Calculated properties

At the r2SCAN+rVV10 level, BF3 over a complete fcc-hollow H adlayer on Ru(0001) (adsorbed without dissociation, 0.99/nm²) shows a smallest interatomic distance between non-bonded adsorbate F and surface Ru atoms of 3.60 angstrom and a largest-magnitude change in B-F bond length on adsorption (signed) of 0.002 angstrom.